Q: What does r2SCAN+D3(BJ) give for Mg3TiRh4(11-20) (R-3m) (8.7 Å thick film) (remark: doubtful: it includes the strain energy of another functional's geometry)?
A: The surface energy is 2.25 J m-2.